DFT results

When Zn on the Si site in 3C-SiC [F-43m, no. 216] (charge -2) is calculated with DFT-HSE06, the distance between Zn and its 4 nearest C neighbours is 2.03 Å and the harmonic zinc–carbon stretch constant for the 4 closest carbon atoms is 6.6 eV/Å².